formula  system  functional  remark  result
the reaction CH2C(O)CHCC(C)CC* + O* → CHC(O)CHCC(C)CC* + OH* on Ru(10-11)  -  harmonic transition-state theory on rev-vdW-DF2  this method missed its lab check on barriers  log10 of the forward rate constant in s⁻¹ at 200 °C, per site at unit coverages 1.1; log10 of the forward rate constant in s⁻¹ at 300 °C, per site at unit coverages 3.2; log10 of the forward rate constant in s⁻¹ at 400 °C, per site at unit coverages 4.6; log10 of the backward rate constant in site⁻¹ s⁻¹ at 300 °C and unit coverages 7.2
dissociation of adsorbed HCOOH into adsorbed CHOH and O on Mo(110) with 1.7 preadsorbed ethylbenzene molecules per nm²  1.75 nm² cell, PhEt: ethylbenzene  harmonic transition-state theory on rev-vdW-DF2  this method missed its lab check on clean surfaces' barriers; the search may have missed a lower arrangement of the layer  200 °C forward rate constant, log10(k/s⁻¹) 7.9; 300 °C forward rate constant, log10(k/s⁻¹) 8.8; 400 °C forward rate constant, log10(k/s⁻¹) 9.5; log10 of the backward rate constant in site⁻¹ s⁻¹ at 300 °C and unit coverages -1.7